Within MACE-MPA-0 (machine-learned potential), neutral V_Cu in Al5 Cu1 Mo2 in P4/mmm (32-site supercell, all Δμ = 0 relative to the elemental phases) is found to have a defect formation energy of 1.42 eV.

Neutral Ge_Si in Ge1 Si1 in P63/mmc (Ge-rich environment, 32 atoms per supercell) was studied in DFT-r2SCAN (remark: doubtful: it includes the strain energy of another functional's geometry), where its defect formation energy equals 0.06 eV.

Within revTPSS, neutral Mn_i in In2 Mn2 O7 in Fd-3m (44-site supercell, all Δμ = 0 relative to the elemental phases) (remark: doubtful: it includes the strain energy of another functional's geometry) is found to have a defect formation energy of 2.08 eV.

Within MACE-MPA-0 (machine-learned potential), neutral V_Cl in As1 Ca3 Cl3 in Pm-3m (28-site supercell, all Δμ = 0 relative to the elemental phases) is found to have a defect formation energy of 4.39 eV.

Within SCAN, a neutral H interstitial in MgZnO2 in R-3m (28-atom cell, from the pure elements) (remark: doubtful: it includes the strain energy of another functional's geometry) is found to have a defect formation energy of 3.31 eV.

A neutral N vacancy in willemite-II Si3N4 in I-43d (28-atom cell, Si-rich) was studied in RPBE (remark: doubtful: it includes the strain energy of another functional's geometry), where its defect formation energy equals 3.41 eV.

Within r2SCAN+D4, neutral O_i in Cd1 Mg1 S2 in P3m1 (36-site supercell, all Δμ = 0 relative to the elemental phases) is found to have a defect formation energy of -0.63 eV.

Within DFT (LDA), neutral Sn_S (next to 1 Sn and 2 Zr) in S8 Sn1 Ti1 Zr2 in C2/m (24-site supercell, all Δμ = 0 relative to the elemental phases) (remark: doubtful: it includes the strain energy of another functional's geometry) is found to have a defect formation energy of 0.75 eV.

Within MACE-MPA-0 (machine-learned potential), neutral V_Si in O4 Si1 Sn1 in Cmmm (in-plane biaxial strain of +1.5%, (010)-oriented ({110} in the tetragonal setting), supercell size 24 atoms, elemental reference states) is found to have a defect formation energy of 12.53 eV.

Neutral Sn_i in S3 Se1 Sn1 Ti1 in P3m1 (24-site supercell, all Δμ = 0 relative to the elemental phases) was studied in PBE+D3(BJ), where its defect formation energy equals 0.48 eV.

A neutral As vacancy in Mo5As4 in I4/m (27-atom cell, Mo-rich) was studied in DFT-PBEsol, where its defect formation energy equals 2.38 eV.

Neutral v_O (2-fold site) in magnesium metavanadate in C2/m (27-site supercell, all Δμ = 0 relative to the elemental phases) was studied in DFT (LDA) (remark: doubtful: it includes the strain energy of another functional's geometry), where its defect formation energy equals 4.93 eV.

Within DFT-r2SCAN, neutral O_i in Au3 Pd1 in I4/mmm (Au-rich environment, 32 atoms per supercell) (remark: doubtful: it includes the strain energy of another functional's geometry) is found to have a defect formation energy of 2.35 eV.

Within DFT-PBE, a neutral Ti vacancy in TiNbO4 in P-421m (24-atom cell, from the pure elements) (remark: doubtful: it includes the strain energy of another functional's geometry) is found to have a defect formation energy of 3.29 eV.

A neutral O vacancy (5-fold site) in HgBa2CuO4 in P4/mmm (32-atom cell, from the pure elements) was studied in MACE-MPA-0 (machine-learned potential), where its defect formation energy equals 2.54 eV.

Within DFT-r2SCAN, neutral Al_Ti in H-phase Ti2AlC (32-site supercell, all Δμ = 0 relative to the elemental phases) is found to have a defect formation energy of 1.86 eV.

Neutral Cu_i in Ge1 O6 Si2 in C2 (36-site supercell, all Δμ = 0 relative to the elemental phases) was studied in SevenNet-0 (machine-learned potential), where its defect formation energy equals 2.44 eV.

A neutral O interstitial in YHg in Pm-3m (32-atom cell, Y-rich) was studied in DFT-r2SCAN, where its defect formation energy equals -3.96 eV.

Neutral V_Ba in As1 Ba1 F1 Zn1 in P4/nmm (32-site supercell, all Δμ = 0 relative to the elemental phases) was studied in DFT-PBE (remark: doubtful: it includes the strain energy of another functional's geometry), where its defect formation energy equals 5.75 eV.

Neutral Si_i in Ge1 Pd2 Pt2 Si3 in Pm (32-site supercell, all Δμ = 0 relative to the elemental phases) was studied in PET-OMAD-S (machine-learned potential), where its defect formation energy equals 2.58 eV.

Neutral V_O (4-fold site) in lanthanum tantalate in C2/c (24-site supercell, all Δμ = 0 relative to the elemental phases) was studied in DFT-r2SCAN (remark: doubtful: it includes the strain energy of another functional's geometry), where its defect formation energy equals 6.33 eV.

Neutral V_Al (5-fold site) in Al4 Sr1 in I4/mmm (Sr-rich environment, 25 atoms per supercell) was studied in MACE-MPA-0 (machine-learned potential), where its defect formation energy equals 0.65 eV.

Neutral V_N (next to 2 In and 4 Sc) in In1 N2 Sc1 in P4/mmm (32-site supercell, all Δμ = 0 relative to the elemental phases) was studied in PET-OMat-S (machine-learned potential), where its defect formation energy equals 2.32 eV.

Within SCAN, neutral V_N in hafnium mononitride in P63/mmc (N-rich environment, 36 atoms per supercell) (remark: doubtful: it includes the strain energy of another functional's geometry) is found to have a defect formation energy of 3.89 eV.